Calculated properties

crystal  symmetry  functional  result  experimental value
monoclinic lithium tin selenide Li₂SnSe₃  Cc  r2SCAN  high-frequency dielectric constant ε∞ (r2SCAN) 5.20  -
cubic SrAu₄Tl intermetallic  F4̄3m  linear response in PBEsol  electron-phonon coupling parameter λel-ph 1.02  -
cubic antiperovskite GaNi₃N  -  r2SCAN  ΔEf -0.17 eV/atom  -
β-MoMgO₄  -  r2SCAN+rVV10  ΔEf -2.51 eV/atom  formation enthalpy = -329.9 kcal/mol (298 K)
tetragonal silver fluoride AgF  I4̄m2  r2SCAN  mass per unit volume 7.16 g/cc; cohesive energy of the solid 2.99 eV/atom  AgF (Fm-3m): density = 7.076 g/cm³ (293 K), cohesive energy = 136 kcal/mol, or 2.95 eV per atom (six-coordinate structure)
trigonal WLuSe₂Br₃  P3̄  r2SCAN+rVV10  computed Kane energy at the minimum direct band gap 2.98 eV  -
Bi2O2(TeO3)  Aem2  r2SCAN+rVV10  magnetic moment 0.00 μ_B/atom  -
orthorhombic ordered AlSb₀.₂As₀.₈  Imm2  HSE06  computed min. direct gap 1.48 eV; bandgap calculated with spin–orbit coupling (SOC) 1.45 eV  -